ωB97X-D3(BJ) gives gaseous AlMe2(NiPr2)⁺ (doublet, cation of: (diisopropylamido)dimethylaluminium) a distance between the central Al atom and a coordinating C atom of 1.926 Å, a r(Al-N) of 1.933 Å, a ∠C–Al–C of 136 ° and a ∠C–Al–N of 112 °. DFT-LDA gives magnesium-doped HfO2 in the polar Pca2_1 phase, Mg on 6.25% of cation sites with compensating V_O on 3.12% of O sites (biaxially strained (+2%) (111) film, one Hf30Mg2O62 special quasi-random supercell, monodomain state, direction 1 the long axis and direction 3 the polar axis, with P measured from fluorite) (remark: not checked against measurements) a clamped-film piezoelectric coefficient d33,f along the film normal of 4.52 pm/V. HSE gives the boron monovacancy (V_B) in cubic boron nitride (charge state -3) (remark: a lower structure may have been missed; this charge state may not be the stable one) a distance of the 4 nearest-neighbour N atoms from the vacant lattice site of 1.69 Å. CCSD(T)//ωB97X-D3(BJ) gives the TiCl + H channel of gas-phase TiHCl dissociation (remark: not checked against measurements) a bond dissociation energy at 0 K of 2.88 eV.